First-principles data

At the r2SCAN level, AlB$_{2}$InO$_{6}$ (space group No. 148) shows a density of 4.73 g/cm3, a ΔE vs. competing phases of -7 meV/atom and a cohesive energy E$_{c}$ of 6.15 eV/atom.
According to r2SCAN, Mg10Zn10W6ON24Te (space group P3) has a density of 6.13 g/cm3, a ΔE vs. competing phases of 48 meV/atom and a cohesive energy E$_{c}$ of 4.62 eV/atom.
At the r2SCAN level, Mg$_{5}$Sc (space group No. 164) shows a density of 2.03 g/cm3, a ΔE vs. competing phases of 16 meV/atom, a cohesive energy E$_{c}$ of 2.10 eV/atom and a N(E$_{F}$) of 0.67 per eV per atom.
According to r2SCAN+rVV10, AgCsSiTe$_{3}$ (space group No. 63) has a density of 4.77 g/cm3 and a cohesive energy E$_{c}$ of 3.16 eV/atom.
At the r2SCAN level, HfZrO$_{4}$ (hafnium zirconate) (space group No. 13) shows a density of 7.47 g/cm3, a ΔE vs. competing phases of 34 meV/atom and a cohesive energy E$_{c}$ of 7.64 eV/atom.
At the r2SCAN level, gamma-InSe (space group R3m) shows a density of 5.23 g/cm3, a ΔE vs. competing phases of -61 meV/atom and a cohesive energy E$_{c}$ of 3.14 eV/atom. As measured, it has a density of 5.59 g/cm³ (rhombohedral).
At the LDA level, Au$_{3}$Tm (space group No. 139) shows a density of 17.44 g/cm3, a ΔE vs. competing phases of 47 meV/atom and a N(E$_{F}$) of 0.38 per eV per atom.
At the r2SCAN+rVV10 level, Ba$_{4}$HfO$_{12}$Ti$_{3}$ (space group No. 107) shows a density of 6.71 g/cm3, a ΔE vs. competing phases of 6 meV/atom and a cohesive energy E$_{c}$ of 6.77 eV/atom.